Simulation summary

Crystal  Symmetry  System  Theory  Remark  Result  experiment
kotulskite (PdTe)  P63/mmc  +2.4% biaxial strain in the (10-10) plane  DFT (LDA)  -  N(E) within ~0.2 eV of EF 0.501 states/eV per atom; mean Fermi velocity ⟨vF⟩ 5.778 10⁵ m/s; E_strain 8.852 meV atom⁻¹; average in-plane stress (tensile positive) 2.755 GPa  -
ordered PbS₀.₂Te₀.₈  C2/m  -  DFT-r2SCAN  doubtful  hole eff. mass (directional harmonic avg.) 0.148 m_e  -
Rb2Ag2SeTe  P-6m2  -1% biaxial strain in the (10-10) plane  r²SCAN+SOC  doubtful: the gap is so narrow that the bands may be crossed or inverted  calculated band-gap energy 0.1 eV  -
Al₂BP₃  P3m1  at 6 GPa  DFT-HSE06  -  calculated band-gap energy 1.6 eV  -
KCoSe₂  R3m  -  DFT (LDA)  -  lowest Γ-point phonon frequency excluding acoustic modes (imaginary reported as negative) 108.8 cm-1  -
SrZnO2  R-3m  -  PBEsol+D3(BJ)  -  me* 0.26 m_e  -
CrB-type YGe  -  -2.4% uniaxial strain along [100]  DFT-r2SCAN  without LO-TO splitting  highest phonon wavenumber at q = 0 (without LO–TO splitting) 212 cm-1  -
r-BN  R3m  at 3 GPa  r²SCAN+rVV10  doubtful: two programs disagree under rev-vdW-DF2  mean phonon thermal conductivity κph at a temperature of 300 K 339.4 W/(m K); phonon thermal conductivity κph in the plane normal to c at room temperature 497.4 W/(m K)  BN (phase not stated) at ambient pressure: thermal conductivity = 60 W/(m K) (ceramic, 298 to 373 K), thermal conductivity = 390 W/(m K) (in the basal plane, 300 K, pyrolytic, parallel to layers, 95.6% dense)
Tl₂Ga₂AlAs₅  R3m  -  PET-OMAD-S (machine-learned potential)  -  formation energy -0.1 eV per atom  -
ordered Cs₀.₅Na₀.₅MgAs₀.₂₅P₀.₇₅  I4mm  -  DFT-HSE06  -  calculated band-gap energy 1.7 eV  -
Cs₂CaCd₂Se₄  C2/m  -1% biaxial strain in the (010) plane  DFT-PBEsol  -  volume per atom 31 Å³ per atom  -
HfMoB₄  P6/mmm  -  DFT-r2SCAN  -  N(E) within ~0.2 eV of EF 0.356 states/eV per atom; Voigt–Reuss–Hill shear modulus 212.0 GPa; aggregate Young's modulus Y (VRH) 510.4 GPa; elastic tensor component C11 600.6 GPa; elastic tensor component C12 133.2 GPa; elastic tensor component C13 162.7 GPa  -